r²SCAN run on BaRhPdSn₂ (I-4m2) finished: average net Bader charge per Ba atom = 1.32 e, average net Bader charge per Rh atom = -0.78 e, average net Bader charge per Pd atom = -0.71 e, average net Bader charge per Sn atom = 0.09 e
r2SCAN shifted to the HSE06 gap run on TlNpWO₆ (C2/m) finished: long-wavelength index of refraction = 2.16, optical dielectric constant = 4.67, optical constant n at 589 nm = 2.27, birefringence in the long-wavelength limit = 0.027, Δn at 589 nm = 0.046, direct absorption onset at α = 1 μm⁻¹ = 2.57 eV
r²SCAN run on LaZrSn (I4/mmm) finished: imaginary part of the dielectric constant due to interband transitions at 0.5 eV = 23, imaginary part of the dielectric constant due to interband transitions at 0.75 eV = 22, imaginary part of the dielectric constant due to interband transitions at 1 eV = 20, imaginary part of the dielectric constant due to interband transitions at 1.25 eV = 22, imaginary part of the dielectric constant due to interband transitions at 1.5 eV = 19, imaginary part of the dielectric constant due to interband transitions at 2 eV = 15
r2SCAN+rVV10 run on C₁₄H₈Br₂O₂ (P2₁2₁2) finished: n(C 2p) per atom summed over filled states = 2.7, band center ε_2p − E_VBM of occupied C states = -4.95 eV, n(H 1s) per atom summed over filled states = 0.7, band center ε_1s − E_VBM of occupied H states = -5.84 eV, n(O 2p) per atom summed over filled states = 4.6, band center ε_2p − E_VBM of occupied O states = -3.68 eV
r2SCAN+U run on MgCo₃(P₂O₇)₂ (P2₁/c) finished: average Bader volume per Mg atom = 5.7 Å³, average Bader volume per Co atom = 9.3 Å³, average Bader volume per P atom = 2.8 Å³, average Bader volume per O atom = 13.6 Å³
r²SCAN run on Er₂CdGe₂ (P4/mbm) finished: average interband contribution to Im(ε) in the 800–2500 nm range = 20
r2SCAN+rVV10 run on Sr5Al2As6 (Pbam) finished: density of states effective mass for electrons = 0.64 m_0, effective density of states at the conduction band edge at 300 K = 1.3e+19 cm^-3, energy separation between the two lowest conduction bands = 0.00 eV, effective mass (holes) = 0.59 m_0, valence-band density-of-states effective mass = 2.1 m_0, VB effective density of states at 300 K = 7.4e+19 cm^-3
r2SCAN+U+rVV10 run on FeIrCl₆ (P-31c) finished: VB1–VB2 splitting in the spin channel of the VBM = 0.01 eV